PET-OMat-S (machine-learned potential) predicts that Sc2ZnAl2 intermetallic in #127 has a G_VRH of 50.15 GPa, an E_Hill of 123.5 GPa, a stiffness matrix element C11 of 118.5 GPa, a stiffness matrix element C12 of 66.92 GPa, a stiffness matrix element C13 of 45.52 GPa and a stiffness matrix element C33 of 136.7 GPa. PET-MAD-S 1.6 (machine-learned potential) gives CdRb2F2Cl2 in #139 a G_VRH of 15.69 GPa, an E_Hill of 39.96 GPa, a stiffness matrix element C11 of 62.20 GPa, a stiffness matrix element C12 of 27.80 GPa, a stiffness matrix element C13 of 11.84 GPa and a stiffness matrix element C33 of 45.32 GPa. MACE-MPA-0 (machine-learned potential) gives BiCsSSe in #160 a G_VRH of 16.98 GPa, an E_Hill of 43.42 GPa, a stiffness matrix element C11 of 54.94 GPa, a stiffness matrix element C12 of 17.15 GPa, a stiffness matrix element C13 of 22.44 GPa and a stiffness matrix element C33 of 61.38 GPa. SevenNet-0 (machine-learned potential) gives PdAu5Cu8 intermetallic in #65 a G_VRH of 26.97 GPa, an E_Hill of 75.92 GPa, an ω_max(Γ) of the simulation cell of 216.5 cm⁻¹, a Hill-averaged Poisson ratio of 0.407, a polycrystalline longitudinal elastic wave velocity vl of 3.621 km s⁻¹ and a transverse wave speed cT in a polycrystalline solid of 1.433 km s⁻¹. DFT-PBEsol predicts that In2MgPo4 in #121 has a G_VRH of 11.45 GPa, an E_Hill of 30.12 GPa, a stiffness matrix element C11 of 39.28 GPa, a stiffness matrix element C12 of 26.45 GPa, a stiffness matrix element C13 of 21.41 GPa and a stiffness matrix element C33 of 31.88 GPa. PET-OMat-S (machine-learned potential) predicts that A15 Mo3Si in Pm-3n has a G_VRH of 133.7 GPa, an E_Hill of 338.8 GPa, a stiffness matrix element C11 of 483.0 GPa, a stiffness matrix element C12 of 122.3 GPa, a stiffness matrix element C44 of 109.2 GPa and a Hill-averaged Poisson ratio of 0.267. As measured, it has a Young's modulus of 294.2 GPa (293 K), a C11 of 505 GPa (single crystal, nanoindentation) and a C44 of 130 GPa (single crystal, nanoindentation). EAM (force field) predicts that Co2NiCu in R3m has a G_VRH of 67.73 GPa, an E_Hill of 177.9 GPa, a stiffness matrix element C11 of 277.8 GPa, a stiffness matrix element C12 of 114.2 GPa, a stiffness matrix element C13 of 88.61 GPa and a stiffness matrix element C33 of 293.0 GPa. DFT-r2SCAN gives ScGa2CrO6 (scandium gallium chromium oxide) in #146 a G_VRH of 92.81 GPa, an E_Hill of 243.0 GPa, a stiffness matrix element C11 of 363.3 GPa, a stiffness matrix element C12 of 175.8 GPa, a stiffness matrix element C13 of 134.0 GPa and a stiffness matrix element C33 of 310.4 GPa.